compound, case, method, remark, Φ_coated − Φ_uncoated (step in E_vac at zero band bending) [eV]
bare rutile TiO2(110), "ordered monolayer of the thiol C11H24OS (R-SH → RS* + H*, R = 11-hydroxyundecyl, H* on a surface anion), 2.61 molecules per nm², 1 per cell", r2SCAN+rVV10 on rev-vdW-DF2 geometries, this kind of calculation missed its lab check; sensitive to the slab's thickness; such changes were mostly too negative, -1.31